Benchmark for tetragonal AgNbO3

Lattice constant c: calculated: DFT-PBEsol 3.949 Å; DFT-r2SCAN 3.966 Å | expt.: 3.959 Å (tetragonal P4/mbm, 733 K)
Lattice constant a: calculated: DFT-PBEsol 5.495 Å; DFT-r2SCAN 5.534 Å | expt.: 5.582 Å (tetragonal P4/mbm, 733 K)